Simulation summary

scalar-relativistic PBE0 predicts that an isolated system of one neutral zirconium atom and one neutral lanthanum atom (b = 0 trajectory on the lowest electronic state found, as a function of relative translational energy) (remark: not checked against measurements) has a closest-approach distance at 1 eV of 1.944 Å, a closest-approach distance at 3 eV of 1.873 Å, a closest-approach distance at 10 eV of 1.720 Å, a closest-approach distance at 30 eV of 1.512 Å, a closest-approach distance at 100 eV of 1.235 Å and a closest-approach distance at 300 eV of 0.968 Å.
scalar-relativistic CCSD(T) gives an isolated system of one neutral chromium atom and one neutral rubidium atom (b = 0 trajectory on the lowest electronic state found, as a function of relative translational energy) (remark: not checked against measurements; less sure, as one determinant describes the pair poorly) a closest-approach distance at 1 eV of 2.225 Å and a closest-approach distance at 100 eV of 1.050 Å.
scalar-relativistic ωB97M-V predicts that the isolated neutral Na–Na diatomic system (b = 0 trajectory on the lowest electronic state found, as a function of relative translational energy) (remark: not checked against measurements) has a closest-approach distance at 1 eV of 1.837 Å, a closest-approach distance at 3 eV of 1.562 Å, a closest-approach distance at 10 eV of 1.264 Å, a closest-approach distance at 30 eV of 1.027 Å, a closest-approach distance at 100 eV of 0.782 Å and a closest-approach distance at 300 eV of 0.517 Å.
scalar-relativistic CCSD(T) gives an isolated system of one neutral vanadium atom and one neutral strontium atom (b = 0 trajectory on the lowest electronic state found, as a function of relative translational energy) (remark: not checked against measurements; less sure, as one determinant describes the pair poorly) a closest-approach distance at 1 eV of 2.286 Å, a closest-approach distance at 3 eV of 1.932 Å, a closest-approach distance at 10 eV of 1.614 Å and a closest-approach distance at 30 eV of 1.343 Å.
scalar-relativistic PBE0 gives an isolated system of one neutral hydrogen atom and one neutral lead atom (b = 0 trajectory on the lowest electronic state found, as a function of relative translational energy) (remark: not checked against measurements; lacks spin-orbit coupling, which matters here) a closest-approach distance at 1 eV of 1.285 Å, a closest-approach distance at 3 eV of 1.196 Å, a closest-approach distance at 10 eV of 1.020 Å, a closest-approach distance at 30 eV of 0.805 Å and a closest-approach distance at 100 eV of 0.567 Å.
scalar-relativistic LDA gives an isolated system of one neutral aluminum atom and one neutral cesium atom (b = 0 trajectory on the lowest electronic state found, as a function of relative translational energy) (remark: not checked against measurements) a closest-approach distance at 1 eV of 2.303 Å, a closest-approach distance at 3 eV of 2.078 Å, a closest-approach distance at 10 eV of 1.758 Å, a closest-approach distance at 30 eV of 1.446 Å, a closest-approach distance at 100 eV of 1.089 Å and a closest-approach distance at 300 eV of 0.801 Å.
scalar-relativistic LDA predicts that an isolated system of one neutral silicon atom and one neutral iridium atom (b = 0 trajectory on the lowest electronic state found, as a function of relative translational energy) (remark: not checked against measurements; lacks spin-orbit coupling, which matters here) has a closest-approach distance at 1 eV of 1.561 Å, a closest-approach distance at 3 eV of 1.520 Å, a closest-approach distance at 10 eV of 1.416 Å, a closest-approach distance at 30 eV of 1.253 Å, a closest-approach distance at 100 eV of 1.025 Å and a closest-approach distance at 300 eV of 0.801 Å.
scalar-relativistic MP2 gives an isolated pair of neutral Mn and Ba atoms (lowest electronic state found, head-on collision, by centre-of-mass energy) (remark: not checked against measurements; less sure, as one determinant describes the pair poorly; far from CCSD(T), as second order isn't enough) a closest-approach distance at 10 eV of 1.561 Å.
scalar-relativistic PBE0 gives an isolated system of one neutral iron atom and one neutral xenon atom (b = 0 trajectory on the lowest electronic state found, as a function of relative translational energy) (remark: not checked against measurements) a closest-approach distance at 1000 eV of 0.622 Å and a closest-approach distance at 3000 eV of 0.4473 Å.
scalar-relativistic CCSD(T) gives an isolated system of one neutral selenium atom and one neutral rhenium atom (b = 0 trajectory on the lowest electronic state found, as a function of relative translational energy) (remark: not checked against measurements; lacks spin-orbit coupling, which matters here) a closest-approach distance at 1 eV of 1.828 Å, a closest-approach distance at 3 eV of 1.754 Å, a closest-approach distance at 10 eV of 1.606 Å, a closest-approach distance at 30 eV of 1.411 Å, a closest-approach distance at 100 eV of 1.155 Å and a closest-approach distance at 300 eV of 0.914 Å.
scalar-relativistic r²SCAN predicts that an isolated system of one neutral fluorine atom and one neutral sodium atom (b = 0 trajectory on the lowest electronic state found, as a function of relative translational energy) (remark: not checked against measurements) has a closest-approach distance at 1000 eV of 0.3059 Å and a closest-approach distance at 3000 eV of 0.1751 Å.
scalar-relativistic PBE0 gives an isolated pair of neutral Li and Al atoms (lowest electronic state found, head-on collision, by centre-of-mass energy) (remark: not checked against measurements) a closest-approach distance at 1000 eV of 0.1969 Å and a closest-approach distance at 3000 eV of 0.1028 Å.
scalar-relativistic MP2 predicts that an isolated system of one neutral molybdenum atom and one neutral cadmium atom (b = 0 trajectory on the lowest electronic state found, as a function of relative translational energy) (remark: not checked against measurements) has a closest-approach distance at 1000 eV of 0.697 Å and a closest-approach distance at 3000 eV of 0.4949 Å.
scalar-relativistic CCSD(T) predicts that an isolated system of one neutral lithium atom and one neutral gallium atom (b = 0 trajectory on the lowest electronic state found, as a function of relative translational energy) (remark: not checked against measurements) has a closest-approach distance at 1 eV of 1.781 Å, a closest-approach distance at 3 eV of 1.525 Å, a closest-approach distance at 10 eV of 1.190 Å, a closest-approach distance at 30 eV of 0.900 Å, a closest-approach distance at 100 eV of 0.646 Å and a closest-approach distance at 300 eV of 0.4411 Å.
scalar-relativistic CCSD(T) gives an isolated system of one neutral rubidium atom and one neutral indium atom (b = 0 trajectory on the lowest electronic state found, as a function of relative translational energy) (remark: not checked against measurements) a closest-approach distance at 1 eV of 2.538 Å, a closest-approach distance at 3 eV of 2.235 Å, a closest-approach distance at 10 eV of 1.861 Å, a closest-approach distance at 30 eV of 1.529 Å, a closest-approach distance at 100 eV of 1.193 Å and a closest-approach distance at 300 eV of 0.930 Å.
scalar-relativistic CCSD(T) predicts that an isolated system of one neutral nickel atom and one neutral zirconium atom (b = 0 trajectory on the lowest electronic state found, as a function of relative translational energy) (remark: not checked against measurements) has a closest-approach distance at 1 eV of 1.642 Å, a closest-approach distance at 3 eV of 1.568 Å, a closest-approach distance at 10 eV of 1.421 Å, a closest-approach distance at 30 eV of 1.237 Å, a closest-approach distance at 300 eV of 0.799 Å and a closest-approach distance at 1000 eV of 0.600 Å.
scalar-relativistic Hartree-Fock gives an isolated system of one neutral yttrium atom and one neutral cadmium atom (b = 0 trajectory on the lowest electronic state found, as a function of relative translational energy) (remark: not checked against measurements) a closest-approach distance at 1000 eV of 0.689 Å and a closest-approach distance at 3000 eV of 0.4846 Å.
scalar-relativistic CCSD(T) gives an isolated pair of neutral B and Pd atoms (lowest electronic state found, head-on collision, by centre-of-mass energy) (remark: not checked against measurements; less sure, as one determinant describes the pair poorly) a closest-approach distance at 100 eV of 0.787 Å.
scalar-relativistic ωB97M-V gives an isolated system of one neutral tin atom and one neutral antimony atom (b = 0 trajectory on the lowest electronic state found, as a function of relative translational energy) (remark: not checked against measurements) a closest-approach distance at 1000 eV of 0.733 Å and a closest-approach distance at 3000 eV of 0.529 Å.
scalar-relativistic MP2 predicts that an isolated pair of neutral Br and Au atoms (lowest electronic state found, head-on collision, by centre-of-mass energy) (remark: not checked against measurements; less sure, as one determinant describes the pair poorly) has a closest-approach distance at 1000 eV of 0.699 Å and a closest-approach distance at 3000 eV of 0.513 Å.
scalar-relativistic LDA predicts that an isolated system of one neutral phosphorus atom and one neutral krypton atom (b = 0 trajectory on the lowest electronic state found, as a function of relative translational energy) (remark: not checked against measurements) has a closest-approach distance at 1 eV of 2.418 Å, a closest-approach distance at 3 eV of 1.896 Å, a closest-approach distance at 10 eV of 1.588 Å, a closest-approach distance at 30 eV of 1.323 Å, a closest-approach distance at 100 eV of 1.026 Å and a closest-approach distance at 300 eV of 0.747 Å.
scalar-relativistic LDA gives an isolated system of one neutral selenium atom and one neutral tungsten atom (b = 0 trajectory on the lowest electronic state found, as a function of relative translational energy) (remark: not checked against measurements; lacks spin-orbit coupling, which matters here) a closest-approach distance at 1 eV of 1.711 Å, a closest-approach distance at 3 eV of 1.667 Å, a closest-approach distance at 10 eV of 1.558 Å, a closest-approach distance at 30 eV of 1.388 Å, a closest-approach distance at 100 eV of 1.141 Å and a closest-approach distance at 300 eV of 0.904 Å.
scalar-relativistic CCSD(T) gives an isolated system of one neutral vanadium atom and one neutral cadmium atom (b = 0 trajectory on the lowest electronic state found, as a function of relative translational energy) (remark: not checked against measurements) a closest-approach distance at 1000 eV of 0.604 Å and a closest-approach distance at 3000 eV of 0.420 Å.
scalar-relativistic ωB97M-V predicts that an isolated pair of neutral Cl and Sb atoms (lowest electronic state found, head-on collision, by centre-of-mass energy) (remark: not checked against measurements) has a closest-approach distance at 1000 eV of 0.587 Å and a closest-approach distance at 3000 eV of 0.3947 Å.
scalar-relativistic ωB97M-V predicts that an isolated pair of neutral Ca and Sn atoms (lowest electronic state found, head-on collision, by centre-of-mass energy) (remark: not checked against measurements) has a closest-approach distance at 1 eV of 2.307 Å, a closest-approach distance at 3 eV of 2.103 Å, a closest-approach distance at 10 eV of 1.752 Å, a closest-approach distance at 30 eV of 1.450 Å, a closest-approach distance at 100 eV of 1.129 Å and a closest-approach distance at 300 eV of 0.846 Å.
scalar-relativistic LDA predicts that an isolated pair of neutral Nb and In atoms (lowest electronic state found, head-on collision, by centre-of-mass energy) (remark: not checked against measurements) has a closest-approach distance at 1000 eV of 0.696 Å and a closest-approach distance at 3000 eV of 0.4936 Å.
scalar-relativistic Hartree-Fock predicts that an isolated system of one neutral strontium atom and one neutral osmium atom (b = 0 trajectory on the lowest electronic state found, as a function of relative translational energy) (remark: not checked against measurements) has a closest-approach distance at 300 eV of 0.947 Å, a closest-approach distance at 1000 eV of 0.704 Å and a closest-approach distance at 3000 eV of 0.517 Å.
scalar-relativistic Hartree-Fock predicts that an isolated system of one neutral magnesium atom and one neutral scandium atom (b = 0 trajectory on the lowest electronic state found, as a function of relative translational energy) (remark: not checked against measurements) has a closest-approach distance at 1 eV of 2.663 Å, a closest-approach distance at 3 eV of 2.082 Å, a closest-approach distance at 10 eV of 1.584 Å, a closest-approach distance at 30 eV of 1.242 Å, a closest-approach distance at 100 eV of 0.916 Å and a closest-approach distance at 300 eV of 0.631 Å.
scalar-relativistic r²SCAN gives an isolated pair of neutral V and Te atoms (lowest electronic state found, head-on collision, by centre-of-mass energy) (remark: not checked against measurements; r2SCAN's free V atom has a configuration that isn't the lowest in CCSD(T)) a closest-approach distance at 1 eV of 1.878 Å, a closest-approach distance at 3 eV of 1.804 Å, a closest-approach distance at 10 eV of 1.641 Å, a closest-approach distance at 30 eV of 1.415 Å and a closest-approach distance at 100 eV of 1.130 Å.
scalar-relativistic ωB97M-V gives an isolated system of one neutral tellurium atom and one neutral rhenium atom (b = 0 trajectory on the lowest electronic state found, as a function of relative translational energy) (remark: not checked against measurements) a closest-approach distance at 1000 eV of 0.752 Å and a closest-approach distance at 3000 eV of 0.554 Å.
scalar-relativistic CCSD(T) predicts that an isolated system of one neutral chlorine atom and one neutral scandium atom (b = 0 trajectory on the lowest electronic state found, as a function of relative translational energy) (remark: not checked against measurements) has a closest-approach distance at 1000 eV of 0.4624 Å and a closest-approach distance at 3000 eV of 0.3013 Å.
scalar-relativistic MP2 gives an isolated system of one neutral chromium atom and one neutral arsenic atom (b = 0 trajectory on the lowest electronic state found, as a function of relative translational energy) (remark: not checked against measurements) a closest-approach distance at 1 eV of 1.828 Å, a closest-approach distance at 3 eV of 1.717 Å, a closest-approach distance at 30 eV of 1.273 Å, a closest-approach distance at 100 eV of 1.007 Å, a closest-approach distance at 300 eV of 0.775 Å and a closest-approach distance at 1000 eV of 0.540 Å.